Task: estimate the r²SCAN result for an oxygen–silicon divacancy in alpha-quartz SiO2 [P3_221, trigonal] (charge state -2).
Answer: Bader charge of O (one atom 0.7 Å from the defect's centre) -1.61 e, Bader charge of Si (one atom 1.0 Å from the defect's centre) 3.22 e, Bader charge of O (one atom 2.1 Å from the defect's centre) -1.62 e, Bader charge of Si (one atom 2.3 Å from the defect's centre) 3.23 e, Bader charge of O (one atom 2.3 Å from the defect's centre) -1.59 e and Bader charge of O (one atom 3.1 Å from the defect's centre) -1.62 e

Q: What does r²SCAN give for S on O's site in monoclinic HfO2 [P21/c] (charge 0, on the O site with 3 Hf at 2.04 to 2.14 Å, atom: O with 3 Hf at 2.03 to 2.25 Å, 2.8 Å from the defect)?
A: The Bader charge of O (ground state) is -1.29 e and the change in the Bader charge of O (from the perfect crystal) is 0.00 e.